Simulation summary

## the Lu vacancy on Al/Lu-terminated L12 Al3Lu(111), ideal cut
RPBE results
remark: not checked against measurements; its lowest form is Al vacancy plus Al on Lu's site; this ideal face wouldn't be stable in equilibrium
E_f^eff at 300 °C (relative to stoichiometric bulk): 1.18 eV

## amorphous InGaZnO4 generated with a cooling rate of 270 K/ps, O atom (bonded to 1 Ga and 2 Zn; 3.48 Å from the defect) at interstitial H (charge -1; as a hydroxyl; nearest metals Zn at 2.4 Å, Zn at 2.5 Å, In at 2.7 Å, In at 2.8 Å and Ga at 3.2 Å)
r2SCAN meta-GGA results
remark: such values missed their lab check; a learned potential made the glass; metals trap two of the electrons, and in HSE06 such forms are almost never as stable as charge +1
¹⁷O quadrupole coupling constant (C_Q): 4.79 MHz
electric-field-gradient (EFG) asymmetry η: 0.54

## calcium and zirconium co-doped AlN, hexagonal BN-like polymorph with planarity enforced, 16.7% and 16.7% of cation sites respectively, zero stress, one Al32Ca8Zr8N48 special quasirandom structure (SQS)
r2SCAN meta-GGA results
remark: not checked against measurements
lattice parameter a: 3.485 Å
c lattice parameter: 4.429 Å

## ScAl3 [Pm-3m, cubic], freestanding 1.42 nm thick membrane with (111) surface orientation, made, conduction along [10-1] at 300 K, 6 atomic planes thick
RPBE on rescaled r²SCAN geometries results
remark: not checked against measurements
G_ball/W (ΔEF = -0.2 eV): 8.40 G₀/nm
G_ball/W (ΔEF = -0.1 eV): 7.64 G₀/nm
G_ball/W (ΔEF = +0.1 eV): 6.95 G₀/nm
G_ball/W (ΔEF = +0.2 eV): 6.61 G₀/nm